Simulation summary

PuLa6O12 [R-3, rhombohedral] by DFT (r2SCAN) => nearest neighbours (Pu–O) 2.08 Å, nearest neighbours (La–O) 2.35 Å